DFT results

The H_i defect in sapphire (Al2O3) (net charge -1 e) was studied in PBEsol (partly with r²SCAN force constants) + T-matrix (remark: not checked against measurements; the defect's scattering is probably a little low; a charged defect's resonance can depend on the cell's size), where its lowest resonant phonon-scattering frequency, sharp or broad, from the scattering phase shifts equals 7.0 THz.